r2SCAN predicts that Ga-site Cu at a perfect (undissociated) screw dislocation in cubic GaAs [F-43m] (Burgers vector 1/2⟨110⟩, line along ⟨110⟩, core structure: glide set, reconstructed with a double period, one defect per 16.0 Å of line) has a nearest-neighbor distance of Cu in bulk, q = -2 of 2.35 Å and a Löwdin atomic charge on Cu in the bulk (q = -2) of 0.74 e.

r2SCAN predicts that Cu interstitial at the 90° Shockley partial dislocation in cubic Ge [Fd-3m] (Burgers vector 1/6⟨112⟩, line along ⟨110⟩, glide plane (111), core structure: glide set, with the single-period reconstruction, one defect per 16.1 Å of line) has a nearest-neighbor distance of Cu in bulk, q = +1 of 2.45 Å and a Löwdin atomic charge on Cu in the bulk (q = +1) of 0.83 e.

r2SCAN predicts that interstitial Cu atom at an edge-type threading dislocation (a-type) in hexagonal GaN [P6_3mc] (Burgers vector 1/3⟨11-20⟩, line along [0001], glide plane (1-100), core structure: 8 ring, one defect per 10.4 Å of line) has a shortest interatomic distance to Cu at the core in charge state +1 of 1.79 Å, a Löwdin Q(Cu), core site, charge state +1 of 0.91 e, a core-centre distance of the minimum-energy site, charge +1 of 1.2 Å and a Voronoi excess volume, before segregation, of its most favourable core site at charge +1 of 9.7 %.